DFT results

Compound & System & Functional & Remark & Result \\
\hline
amorphous Al2O3 with 7.2 OH per nm², carrying the product of O-H* + MoOF4 → O-MoOF3* + HF & reaction MoOF3* + H2 → MoHOF2* + HF, 1.11 nm² cell & optB88-vdW//r2SCAN+rVV10 & not checked against measurements; one patch of a glass that a learned potential made; the slab has a lower form & ΔE$_{rxn}$ (separated reactants → adsorbed products) 1.09 eV; E(separated products) − E(separated reactants) 1.36 eV; desorption energy E$_{des}$ of the gas-phase product 0.27 eV \\
bare tungsten(110) & (cyclopentadienyl)tris(dimethylamido)hafnium adsorbed on a full inhibitor layer of benzenethiol (bound by PhSH → C6H5S* + ½ H2; 2.0 per nm²), less one molecule per cell,, 1.48 nm² surface unit cell & r2SCAN+rVV10 & - & shortest C–W distance between the molecule and the surface (C in the molecule, W in the surface) 2.14 angstrom; vertical position of the precursor's Hf atom relative to the topmost non-hydrogen atom of the unperturbed layer, positive above 2.1 angstrom; Q$_{Bader}$(adsorbate) -1.08 e \\
methylated amorphous SiO2 (a model of SiOCH), with 2.8 Si-CH3 and 1.4 OH per nm² & HCl adsorbed on a full inhibitor layer of acetic acid (bound by AcOH + OH* → C2H3O2* + H2O; 0.7 per nm²), 1.45 nm² cell, gas at 10 Pa & transition-state theory on HSE06-D3(BJ)//r2SCAN+rVV10 & r2SCAN+rVV10 missed its lab check on layers' densities and losses; one patch of a glass that a learned potential made; the slab may have a lower form & common logarithm of the fraction of sites occupied by the intact molecule at equilibrium at 250 °C, disregarding reactions -7.1 \\
Si$_{0.5}$Ge$_{0.5}$(100) with OH on each dimer's Si and H on its Ge, on alternate sides of the row & reaction O-[C3H9Si]* + Hf(NMe2)4 → O-Hf(NMe2)3* + [C3H9Si]NMe2 (Hf(NMe2)4 = tetrakis(dimethylamido)hafnium) at a full inhibitor layer of (dimethylamino)trimethylsilane (bound by SiMe3(NMe2) + H* → SiC3H9* + C2H7N; 3.3 per nm²), supercell area 1.22 nm², p$_{gas}$ = 10 Pa & transition-state theory on rev-vdW-DF2//r2SCAN+rVV10 & not checked against measurements; from a constrained structure, not a true saddle; one random arrangement of the alloy; the final products' energy is unknown; with estimated vibrations & log10 of the net rate per site in s⁻¹ at 150 °C, for this reaction in the absence of competing ones -41.9; log10 of the net rate per site in s⁻¹ at 250 °C, for this reaction in the absence of competing ones -35.1; log10 of the net rate per site in s⁻¹ at 350 °C, for this reaction in the absence of competing ones -30.5 \\
hydroxylated monoclinic ZrO2(-111), with 4.5 bridging OH per nm², carrying the product of O-H* + MoCp2H2 → O-MoH2(C5H5)* + CpH & reaction MoH2(C5H5)* + H2 → MoH3* + CpH, 1.33 nm² cell & ωB97M-V//r2SCAN+rVV10 & not checked against measurements; the saddle covers only part of the step & reaction barrier from the adsorbed state 0.81 eV; ΔE$_{TS}$ (vs. separated reactants) 0.62 eV; largest on-path barrier, referenced to a local minimum along the path 0.77 eV \\
clean TiN (100) facet & reaction Ru(tmm)(CO)3 → Ru(tmm)(CO)2* + CO* (Ru(tmm)(CO)3 = tricarbonyl(trimethylenemethane)ruthenium) at a full inhibitor layer of dichlorodimethylsilane (bound by SiMe2Cl2 → SiC2H6Cl* + Cl*; 1.7 per nm²), less one molecule per cell,, supercell area 1.78 nm², p$_{gas}$ = 10 Pa & transition-state theory on rev-vdW-DF2//r2SCAN+rVV10 & not checked against measurements; from a constrained structure, not a true saddle; with estimated vibrations & log10 of the reverse rate constant in s⁻¹ at 250 °C 9.8 \\
bare ruthenium(0001) & reaction Hf(NMe2)4 → C8H23HfN4* + H* (by C-H scission; Hf(NMe2)4 = tetrakis(dimethylamido)hafnium) at a full inhibitor layer of diethyl disulfide (bound by Et2S2 → 2 C2H5S*; 2.5 per nm²), supercell area 1.57 nm², p$_{gas}$ = 10 Pa & transition-state theory on r2SCAN+rVV10 & not checked against measurements; the inhibitors move aside, over an unknown barrier; with estimated vibrations & activation energy of the reaction from the adsorbed state, from the local Arrhenius slope at 250 °C 1.00 eV; lg(A/s⁻¹) for the forward reaction of the adsorbed reactant, T = 250 °C 8.6; log10 of the first-order rate constant for reaction of the adsorbed species, in s⁻¹, at 250 °C -1.1; log10 of the reverse rate constant in s⁻¹ at 250 °C 10.2; log10 γ (γ = reaction probability per collision) at 250 °C -14.6 \\
bare TiSi$_{2}$(001) in the C54 phase & tetrakis(dimethylamido)hafnium adsorbed on a full inhibitor layer of ethanol (bound by EtOH → C2H5O* + H*; 5.1 per nm²), less one molecule per cell,, supercell area 1.57 nm², p$_{gas}$ = 10 Pa & transition-state theory on r2SCAN+rVV10 & not checked against measurements; the slab has a lower form; with estimated vibrations & common logarithm of the fraction of sites occupied by the intact molecule at equilibrium at 250 °C, disregarding reactions -8.1 \\
bare copper(111) & tricarbonyl(trimethylenemethane)ruthenium adsorbed on a full inhibitor layer of thiophene (bound by thiophene → C4H3S* + ½ H2; 4.7 per nm²), 1.48 nm² surface unit cell & r2SCAN+rVV10 & not checked against measurements & molecular adsorption energy (negative if bound) -0.60 eV \\
a-Si$_{3}$N$_{4}$ with 4.3 NH$_{2}$/nm² and 4.3 NH/nm² & triisobutylaluminium adsorbed, supercell area 2.33 nm², p$_{gas}$ = 10 Pa & transition-state theory on HSE06-D3(BJ)//r2SCAN+rVV10 & not checked against measurements; one patch of a glass that a learned potential made; the slab has a lower form & common logarithm of the fraction of sites occupied by the intact molecule at equilibrium at 250 °C, disregarding reactions 0.0 \\
aminated monoclinic HfO2(001), with 3.8 bridging NH2 and 3.8 bridging OH per nm² & reaction N-H* + Hf(NMe2)4 → N-Hf(NMe2)3* + HNMe2 (Hf(NMe2)4 = tetrakis(dimethylamido)hafnium), 1.06 nm² cell & r2SCAN+rVV10 & this method missed its lab check on barriers; crowded by its periodic images; the slab has a lower form & reaction barrier from the adsorbed state 0.61 eV \\
Mo native oxide, modeled as a-MoO$_{3}$ with 4.1 OH/nm² & reaction Hf(MeCp)2Me2 → C14H19Hf* + H* (by C-H scission; Hf(MeCp)2Me2 = dimethylbis(methylcyclopentadienyl)hafnium), 1.46 nm² surface unit cell & optB88-vdW//r2SCAN+rVV10 & not checked against measurements; one patch of a glass that a learned potential made & ΔE$_{rxn}$ (separated reactants → adsorbed products) -1.07 eV \\